[ωB97M-V//ωB97X-D3(BJ)] dissociation of gas-phase ReO3Br⁺ into ReO3⁺ and Br (remark: not checked against measurements): reaction energy for dissociation at 0 K = 2.33 eV
[ωB97M-V//ωB97X-D3(BJ)] SiO(OH)⁻(g) → SiO⁻(g) + OH(g) (remark: not checked against measurements): reaction energy for dissociation at 0 K = 5.10 eV
[ωB97M-V//ωB97X-D3(BJ)] dissociation of AlH3(NH3)⁺ into AlH3 and NH3⁺ in the gas phase (remark: not checked against measurements): reaction energy for dissociation at 0 K = 2.33 eV
[ωB97M-V//ωB97X-D3(BJ)] gas-phase reaction TiCl3Br⁻ → TiCl2Br + Cl⁻ (remark: not checked against measurements; unsure, as CCSD(T) disagrees): reaction energy for dissociation at 0 K = 3.18 eV
[ωB97M-V//ωB97X-D3(BJ)] gas-phase dissociation SnCl3(OMe)⁻ → SnCl3⁻ + OCH3 (remark: not checked against measurements): reaction energy for dissociation at 0 K = 1.15 eV
[ωB97M-V//ωB97X-D3(BJ)] dissociation of gas-phase SeF3⁺ into SeF2⁺ and F (remark: not checked against measurements): reaction energy for dissociation at 0 K = 3.72 eV
[ωB97M-V//ωB97X-D3(BJ)] the gas-phase dissociation CoCl(OH)⁺ → CoCl⁺ + OH (remark: not checked against measurements): reaction energy for dissociation at 0 K = 2.62 eV
[ωB97M-V//ωB97X-D3(BJ)] the gas-phase dissociation AsHPh⁺ → AsH + Ph⁺ (remark: not checked against measurements): reaction energy for dissociation at 0 K = 3.58 eV
[ωB97M-V//ωB97X-D3(BJ)] the gas-phase dissociation Bi(SiH3)3⁻ → Bi(SiH3)2⁻ + SiH3 (remark: not checked against measurements): reaction energy for dissociation at 0 K = 0.78 eV
[ωB97M-V//ωB97X-D3(BJ)] gas-phase dissociation ZrCp(OH)⁺ → Zr(OH) + Cp⁺ (remark: not checked against measurements): reaction energy for dissociation at 0 K = 7.15 eV
[ωB97M-V//ωB97X-D3(BJ)] gas-phase reaction SbBr2(NH2)⁻ → SbBr(NH2)⁻ + Br (remark: not checked against measurements): reaction energy for dissociation at 0 K = 3.05 eV
[ωB97M-V//ωB97X-D3(BJ)] the gas-phase dissociation InCl3(OH2)⁺ → InCl3⁺ + H2O (remark: not checked against measurements): reaction energy for dissociation at 0 K = 1.50 eV
[ωB97M-V//ωB97X-D3(BJ)] gas-phase reaction RhOF⁻ → RhF + O⁻ (remark: not checked against measurements; unsure, as CCSD(T) disagrees): reaction energy for dissociation at 0 K = 5.15 eV
[ωB97M-V//ωB97X-D3(BJ)] gas-phase fragmentation of the rearranged TaClBr4⁺ cation to TaClBr3⁺ and atomic bromine (remark: not checked against measurements): reaction energy for dissociation at 0 K = 0.40 eV
[ωB97M-V//ωB97X-D3(BJ)] the gas-phase dissociation TaO2Cl⁻ → TaOCl⁻ + O (remark: not checked against measurements): reaction energy for dissociation at 0 K = 7.73 eV
[ωB97M-V//ωB97X-D3(BJ)] gas-phase dissociation HfEtCl3⁺ → HfEtCl2⁺ (rearranged) + Cl (remark: not checked against measurements): reaction energy for dissociation at 0 K = 3.07 eV
[ωB97M-V//ωB97X-D3(BJ)] gas-phase dissociation RhCp(C2H4)2⁻ → Rh(C2H4)2⁻ + Cp (remark: not checked against measurements; the ion is at best metastable): reaction energy for dissociation at 0 K = 2.32 eV
[ωB97M-V//ωB97X-D3(BJ)] gas-phase reaction TeHI⁻ → TeH + I⁻ (remark: not checked against measurements): reaction energy for dissociation at 0 K = 0.50 eV
[ωB97M-V//ωB97X-D3(BJ)] gas-phase dissociation CoCl2(PMe3)⁻ → CoCl2⁻ + PMe3 (remark: not checked against measurements): reaction energy for dissociation at 0 K = 0.51 eV
[ωB97M-V//ωB97X-D3(BJ)] gas-phase dissociation HfCp(NH2)2⁺ → Hf(NH2)2 + Cp⁺ (remark: not checked against measurements; the spin-orbit correction may lower a closed shell slightly too much): reaction energy for dissociation at 0 K = 7.08 eV
[ωB97M-V//ωB97X-D3(BJ)] gas-phase dissociation Al(iPr)Cl2⁺ → Al(iPr)Cl⁺ + Cl (remark: not checked against measurements): reaction energy for dissociation at 0 K = 2.78 eV
[ωB97M-V//ωB97X-D3(BJ)] the gas-phase dissociation BH2(tBu)⁺ (rearranged) → BH(tBu)⁺ (rearranged) + H (remark: not checked against measurements): reaction energy for dissociation at 0 K = 1.07 eV
[ωB97M-V//ωB97X-D3(BJ)] dissociation of gas-phase YCl3(AsH3)⁺ into YCl2(AsH3)⁺ and Cl (remark: not checked against measurements): reaction energy for dissociation at 0 K = 1.69 eV
[ωB97M-V//ωB97X-D3(BJ)] anion fragmentation (TeH(SH)⁻ → TeH + SH⁻, gas phase) (remark: not checked against measurements): reaction energy for dissociation at 0 K = 0.87 eV